Simulation summary

| Compound | Space group | Theory | Remark | Energy relative to the C2/m phase [meV atom⁻¹] |
|---|---|---|---|---|
| rutile GeO2 | P42/mnm | DFT (r2SCAN) | doubtful: two programs disagree under PBEsol | -119.7 |
| YO2 | I41/amd | MACE-MPA-0 (machine-learned potential) | - | 399.2 |
| SnSi2 | I4/mmm | r2SCAN+SOC | doubtful: it includes the strain energy of another functional's geometry | 121.6 |
| Cs3RhF6 | R-3 | TM | doubtful: it includes the strain energy of another functional's geometry | 0.51 |
| Sc2O3 | R-3c | AM05 | doubtful: it includes the strain energy of another functional's geometry | -37.44 |
| AlMo | R-3m | EAM (force field) | doubtful: it relaxed to a cell whose proportions differ from the given one's by over 8% | -59.37 |
| wurtzite InSb | - | HSE12s | doubtful: it includes the strain energy of another functional's geometry | -352.4 |
| PdSi2 | Fm-3m | HSE03 | doubtful: it includes the strain energy of another functional's geometry | -4.74 |
| AsSb | P63mc | HSE12s | doubtful: it includes the strain energy of another functional's geometry | 195.3 |
| RhCu5 | P4/mmm | LAK | doubtful: it includes the strain energy of another functional's geometry | 27.98 |
| O | Cmme | BEEF-vdW | - | 81.87 |
| SbSe2 | P-3m1 | HSE06+D3(BJ) | doubtful: it includes the strain energy of another functional's geometry | 84.78 |